formula	case	functional	remark	result
gas-phase protolysis MoH2Cp2 + N2H4 → MoH(NH2NH)Cp2 + H2	-	PW6B95-D3(BJ)//ωB97X-D3(BJ)	the same calculation in ωB97M-V missed its lab check on transition metals' reaction enthalpies	ΔH<sub>r</sub>(T = 298 K) 45.0 kJ/mol
gas-phase reaction Al(CH3)2Cl → Al(CH3)2 + Cl	-	r²SCAN-D4//PBE0-D3(BJ)	not checked against measurements	ΔH<sub>r</sub>(T = 298 K) 505.4 kJ/mol
the gas-phase reaction Ta(O)Et3 → Ta(O)HEt2 + C2H4	-	ωB97M(2)//PBE0-D3(BJ)	not checked against measurements	298 K reaction enthalpy 125.2 kJ/mol
the gas-phase reaction Al(EtCp)I2 → Al(EtCp)I + I	-	RPBE//PBE0-D3(BJ)	not checked against measurements	ΔH<sub>r</sub>(T = 298 K) 261.8 kJ/mol
gas-phase reaction Al(CH3CH(CH2)CH3)2(N(CH3)2) → Al(CH3CH(CH2)CH3)(CH3CHCH2)(N(CH3)2) + CH3	-	rev-vdW-DF2//PBE0-D3(BJ)	not checked against measurements	ΔH<sub>r</sub>(T = 298 K) 315.2 kJ/mol
the gas-phase reaction Ir(C2H4)2Cp → Ir(C2H4)2 + Cp	-	rev-vdW-DF2//PBE0-D3(BJ)	not checked against measurements	ΔH<sub>r</sub>(T = 298 K) 343.7 kJ/mol
the gas-phase reaction W(NEt2)6 + NH3 → W(NH2)(NEt2)5 + HNEt2	-	PBE0-D3(BJ)	not checked against measurements	298 K reaction enthalpy -22.3 kJ/mol; ΔS(298 K, 1 bar) for the reaction 66 J/(mol K)
gas-phase reaction Y(iPr-fmd)3 + H2O → Y(OH)(iPr-fmd)2 + HiPr-fmd	iPr-fmd: N,N'-diisopropylformamidinato	r²SCAN-D4//PBE0-D3(BJ)	not checked against measurements	298 K reaction enthalpy 35.8 kJ/mol
the gas-phase reaction Hf(CH3)2Cp2 + cyclo[NHSiH2NHSiH2] → Hf(NHSiH2NHSiH2CH3)(CH3)Cp2	second reactant: a molecular model of a silazane ring of two Si; surface modeled: silicon nitride	ωB97M-V//ωB97X-D3(BJ)	not checked against measurements; a structure keeps a stray imaginary mode	ΔH<sub>r</sub>(T = 298 K) -154.6 kJ/mol; free enthalpy of reaction Δ<sub>r</sub>G at 100 °C and 1 bar -88.2 kJ/mol; free enthalpy of reaction Δ<sub>r</sub>G at 200 °C and 1 bar -69.3 kJ/mol; free enthalpy of reaction Δ<sub>r</sub>G at 300 °C and 1 bar -50.4 kJ/mol; free enthalpy of reaction Δ<sub>r</sub>G at 400 °C and 1 bar -31.4 kJ/mol
gas-phase reaction InMe2(NMe2) → InHMe2 + MeN=CH2	-	ωB97M(2)//PBE0-D3(BJ)	not checked against measurements	298 K reaction enthalpy 115.7 kJ/mol
gas-phase reaction Ni(tmeda)Cl2 → NiCl2 + tmeda	tmeda: tetramethylethylenediamine	r²SCAN+rVV10//PBE0-D3(BJ)	not checked against measurements	ΔH<sub>r</sub>(T = 298 K) 228.8 kJ/mol
gas-phase reaction RuO4 + SiH3NHSiH3 → RuO3(N(SiH3)2)(OH)	second reactant: a molecular model of an imide bridge; surface modeled: silicon nitride	r²SCAN-D4//ωB97X-D3(BJ) (ωB97X-V for some structures)	not checked against measurements; a species has a lower, rearranged form	ΔH<sub>r</sub>(T = 298 K) 89.7 kJ/mol
gas-phase reaction SiH<sub>3</sub>N(CH<sub>3</sub>)<sub>2</sub> + HCOOH → SiH<sub>3</sub>OCHO + HN(CH<sub>3</sub>)<sub>2</sub>	-	r²SCAN-D4//ωB97X-D3(BJ)	-	ΔH<sub>r</sub>(T = 298 K) -33.2 kJ/mol
the gas-phase reaction CH3CH(OH)CH2NCH2 → CH2CHCH2NCH2 + H2O	-	r²SCAN+rVV10//PBE0-D3(BJ)	not checked against measurements	ΔH<sub>r</sub>(T = 298 K) 79.2 kJ/mol
gas-phase reaction NbBr3 → NbBr2 + Br	-	ωB97M-V//PBE0-D3(BJ)	not checked against measurements	ΔH<sub>r</sub>(T = 298 K) 345.9 kJ/mol
gas-phase ligand exchange Pt(CH3)3Cp + AlH3 → PtH(CH3)3 + AlH2Cp	-	ωB97M-V//ωB97X-D3(BJ)	not checked against measurements; a species has a lower, rearranged form	ΔH<sub>r</sub>(T = 298 K) 87.4 kJ/mol; free enthalpy of reaction Δ<sub>r</sub>G at 100 °C and 1 bar 73.8 kJ/mol; free enthalpy of reaction Δ<sub>r</sub>G at 200 °C and 1 bar 70.0 kJ/mol; free enthalpy of reaction Δ<sub>r</sub>G at 300 °C and 1 bar 66.2 kJ/mol; free enthalpy of reaction Δ<sub>r</sub>G at 400 °C and 1 bar 62.3 kJ/mol
metathesis reaction CrO<sub>2</sub>Cl<sub>2</sub> + AlH<sub>3</sub> → CrH(O)<sub>2</sub>Cl + AlH<sub>2</sub>Cl in the gas phase	-	PW6B95-D3(BJ)//ωB97X-D3(BJ)	not checked against measurements; a species has a lower, rearranged form	ΔH<sub>r</sub>(T = 298 K) -74.0 kJ/mol
gas-phase reaction Ge(NEtMe)4 → GeH(NEtMe)3 + MeN=CHMe	-	ωB97M(2)//PBE0-D3(BJ)	not checked against measurements	298 K reaction enthalpy 103.1 kJ/mol
gas-phase reaction Ru(tmm)(CO)2 + Si(OOH)(OSiH3)3 → RuH(OOSi(OSiH3)3)(tmm)(CO)2	second reactant: a molecular model of a hydroperoxide; surface modeled: silica; tmm: trimethylenemethane	PW6B95-D3(BJ)//ωB97X-D3(BJ)	not checked against measurements; the pair has a much lower bound form, so the molecule may stay on the site instead; a species has a lower, rearranged form	ΔH<sub>r</sub>(T = 298 K) 17.3 kJ/mol
the gas-phase reaction GeMe3Et → GeHMe3 + C2H4	-	ωB97M(2)//PBE0-D3(BJ)	not checked against measurements	298 K reaction enthalpy 118.0 kJ/mol
the gas-phase reaction Ru(hfac)2(CO)2 → Ru(hfac)2(CO) + CO	hfac: hexafluoroacetylacetonate	RPBE//PBE0-D3(BJ)	the same calculation in ωB97M-V missed its lab check	ΔH<sub>r</sub>(T = 298 K) 156.4 kJ/mol
gas-phase reaction Ru(chd)(CO)2 + Si(NH2)4 → RuH(NHSi(NH2)3)(chd)(CO)2	second reactant: a molecular model of an amino group; surface modeled: silicon nitride; chd: 1,3-cyclohexadiene	r²SCAN-D4//ωB97X-D3(BJ)	not checked against measurements; a species has a lower, rearranged form; the path may end in a higher isomer of the product	ΔH<sub>r</sub>(T = 298 K) 20.8 kJ/mol
gas-phase reaction AlH2(N(CH3)2) → AlH2 + N(CH3)2	-	rev-vdW-DF2//PBE0-D3(BJ)	not checked against measurements	ΔH<sub>r</sub>(T = 298 K) 379.2 kJ/mol
ligand exchange between InCl<sub>3</sub> and SiH<sub>3</sub>N(CH<sub>3</sub>)<sub>2</sub> to give In(N(CH<sub>3</sub>)<sub>2</sub>)Cl<sub>2</sub> and SiH<sub>3</sub>Cl in the gas phase	-	r²SCAN-D4//ωB97X-D3(BJ)	not checked against measurements	ΔH<sub>r</sub>(T = 298 K) 44.9 kJ/mol
gas-phase reaction Sb(OMe)3 → SbH(OMe)2 + HCHO	-	ωB97M(2)//PBE0-D3(BJ)	not checked against measurements	298 K reaction enthalpy 142.0 kJ/mol
the gas-phase ligand exchange Ni(CH2CHCH2)Cp + AlH3 → NiH(CH2CHCH2) + AlH2Cp	-	PBE0-D3(BJ)//ωB97X-D3(BJ)	not checked against measurements	ΔH<sub>r</sub>(T = 298 K) 109.0 kJ/mol
gas-phase ligand exchange SiH2I2 + SiH2Cl2 → SiH2ClI + SiH2ClI	-	PBE0-D3(BJ)//ωB97X-D3(BJ)	not checked against measurements	ΔH<sub>r</sub>(T = 298 K) 3.5 kJ/mol
gas-phase oxidative addition Rh(C2H4)2(acac) + H2 → RhH2(C2H4)2(acac)	acac: acetylacetonate	r²SCAN-D4//ωB97X-D3(BJ)	the same calculation in ωB97M-V missed its lab check on transition metals' reaction enthalpies	ΔH<sub>r</sub>(T = 298 K) 20.6 kJ/mol
gas-phase reaction MoMe6 + NH3 → MoMe5(NH2) + CH4	-	PBE0-D3(BJ)	not checked against measurements	298 K reaction enthalpy -77.0 kJ/mol; ΔS(298 K, 1 bar) for the reaction 7 J/(mol K)
gas-phase reaction CH2ICHO → CH2CO + HI	-	rev-vdW-DF2//PBE0-D3(BJ)	not checked against measurements	ΔH<sub>r</sub>(T = 298 K) 48.8 kJ/mol
gas-phase reaction Ir(EtCp)(cod) → Ir(cod) + EtCp	cod: 1,5-cyclooctadiene	CCSD(T)//PBE0-D3(BJ)	not checked against measurements	ΔH<sub>r</sub>(T = 298 K) 486.1 kJ/mol
gas-phase reaction HMe-amd → CH3NC(CH3)NCH2 + H2	HMe-amd: N,N'-dimethylacetamidine	CCSD(T)//PBE0-D3(BJ)	not checked against measurements	ΔH<sub>r</sub>(T = 298 K) 128.9 kJ/mol